Calculated properties

crystal  symmetry  theory  result
Cs2MgMn2Te4  P42/nnm  PBE, unrelaxed  PBE average altermagnetic splitting 0.047 eV; largest altermagnetic splitting between spin-up and spin-down bands in PBE 0.37 eV; highest magnetic moment on any atomic site at the PBE level 4.10 μ_B
tetragonal ordered Sr0.5Ca0.5S  #123  DFT-HSE06  theoretical direct band gap 3.41 eV
tetragonal F6K2NbV  #87  DFT-PBE  maximum local magnetic moment 2.19 μ_B; μ0M 0.00 T
ThFeNi2Pt2  Cmmm  PBEsol, harmonic  minimum PBEsol ω_opt at Γ (< 0 if imaginary) 65 cm⁻¹; highest Γ-point phonon frequency without LO-TO splitting (PBEsol) 305 cm⁻¹; PBEsol frequency of the softest cell-doubling mode (negative values denote imaginary modes) 41 cm⁻¹; most negative imaginary-mode wavenumber calculated with the PBEsol functional (0 if none) 0 cm⁻¹; maximum phonon frequency (PBEsol) 329 cm⁻¹; PBEsol mean phonon frequency ⟨ω⟩ 156 cm⁻¹